DFT results

formula & symmetry & method & result \\
\hline
Co$_3$YZn$_2$ & P6/mmm & r²SCAN & product of resistivity and electron mean free path along the least favourable axis 22.8 ×10⁻¹⁶ Ω m²; transport spin polarization P$_t$ 57 % \\
Mg2HfIn & P4/mmm & r²SCAN & product of resistivity and electron mean free path along the least favourable axis 17.5 ×10⁻¹⁶ Ω m² \\
Y11Ni4Al9 & Cmmm & r²SCAN & product of resistivity and electron mean free path along the least favourable axis 68.9 ×10⁻¹⁶ Ω m² \\
B$_3$NTi$_3$ & Cmcm & r²SCAN & product of resistivity and electron mean free path along the least favourable axis 32.6 ×10⁻¹⁶ Ω m² \\